## H/Ge(100)-(2×1) (1 ML, one H per dimer atom), surface Ge atom (bonded to 3 Ge, and to Si of the adsorbate; level with the adsorbate-free surface's top heavy atom) beside the adsorbed product of the step Ge-H* + SiCl4 → Ge-SiCl3* + HCl, coverage = 0.78/nm2
HSE06 ΔSCF on r²SCAN+rVV10 geometries results
remark: its lab check passed, but had no case like this; a 3p hole stands in for the 3d one; the product may have lower forms
binding energy E$_{b}$ of the germanium 3d5/2 level with respect to the vacuum level of the surface without adsorbates (calibrated to one measured line): 33.83 eV
Ge 3d5/2 chemical shift referenced to the substrate's own Ge 3d5/2 line: 0.13 eV